binary-encounter-Bethe (BEB) theory on Hartree-Fock orbitals with an ωB97M-V threshold run on gaseous Te(CF3), name: (trifluoromethyl)tellurium (remark: this method missed its lab check) finished: peak total electron-impact ionization cross section = 8.40 Å²
r2SCAN meta-GGA run on m-HfO2, Mg_Hf-Ta_Hf, net charge -1 e finished: Bader charge of Hf (one atom 3.2 Å from the defect's centre) = 2.64 e, Bader charge of O (one atom 3.3 Å from the defect's centre) = -1.34 e, Bader charge of O (one atom 3.4 Å from the defect's centre) = -1.38 e, Bader charge of O (one atom 3.8 Å from the defect's centre) = -1.34 e, Bader charge of O (one atom 4.0 Å from the defect's centre) = -1.35 e, Bader charge of Hf (mean over 2 atoms 4.4 Å from the defect's centre) = 2.65 e